Calculated properties

With r²SCAN, we obtain for beta-As2Mg3 a theoretical density of 3.51 g/cm3, a formation energy ΔEcp relative to the most competing phases of 32 meV atom⁻¹ and an energy of cohesion of 2.94 eV per atom. Measurements on As2Mg3 (phase not stated) find a density of 3.15 g/cm³ (298 K).
With r²SCAN+rVV10, we obtain for Se4TeZn5 in #156 an enthalpy of formation of -0.74 eV per atom.
With r²SCAN, we obtain for ScMg2Cu in I4/mmm a net magnetic moment μ of 0.00 μB per atom.
Calculations on an AuBaGa(100) slab in #198 with r²SCAN yield an E_surf of 0.77 J/m².
With r²SCANh, we obtain for BaCaO6Ti2 in #107 a mean atomic volume of 12.4 Å³/atom.
With r²SCAN, we obtain for WC-type NNb an enthalpy of formation of -1.33 eV per atom. Experimentally, NNb (phase not stated) has a formation enthalpy of -236.4 kJ/mol (298.15 K).
Calculations on a CaIn4Y3(11-20) slab in #166 with r²SCAN+rVV10 yield an E_surf of 0.99 J/m².
Calculations on gamma-N5P3 in #44 with an optimally tuned hybrid (PBE-based) yield a min. direct gap minus Eg (optimally tuned hybrid DFT) of 0.69 eV, a short-range HFX fraction αSR (tuned) of 24.3 % and a Wannier spread Ω of the orbital used for tuning of 1.24 Å².